First-principles data

At the DFT-LDA level, AlGaN$_{2}$ (P$\bar{4}$m2, no. 115) (-0.8% biaxial strain in the (001) plane) shows a strain energy of 1.354 meV per atom and an average in-plane stress (tensile positive) of -2.256 GPa.
According to GGA-PBEsol, HfScCoNi (Amm2) has a cell volume per atom of 15.5 Å^3/atom.
According to r2SCAN+rVV10, MnW$_{3}$ (Cmmm, no. 65) has an average DOS within approximately ±0.2 eV of the Fermi level of 0.612 states/eV per atom, an average band velocity magnitude at E$_{F}$ of 4.740 10⁵ m/s, a spin polarization ratio near the Fermi energy of -2.45 % and a maximum local spin moment of 2.826 Bohr magnetons.
According to SevenNet-0 (machine-learned potential), SnSc$_{2}$P (R$\bar{3}$m, no. 166) (remark: without LO-TO splitting) has a top zone-centre optical mode of 300 cm^-1.